amorphous InGaZnO₄ (a-InGaZnO₄), O atom (bonded to 1 In, 1 Ga and 1 Zn; to 1 Ga and 2 Zn without the defect; 3.00 Å from the defect) at an O vacancy holding one H (charge +1; as H on metal; the missing O was bonded to 1 Ga and 2 Zn; nearest metals Zn at 1.9 Å, Zn at 2.1 Å, Ga at 2.1 Å, Zn at 2.8 Å and In at 3.3 Å) | LAK on r²SCAN geometries (remark: such values missed their lab check; a learned potential made the glass; includes a lasting rearrangement of the glass) | ¹⁷O NMR quadrupolar coupling parameter C_Q -3.39 MHz